{"formula": "SrMg2Ag9", "sg": "R-3m", "case": "neutral vacancy on the Mg sublattice (VMg), 48-atom supercell, referenced to the pure elements", "xc": "DFT-PBEsol", "E_form [eV]": 1.6}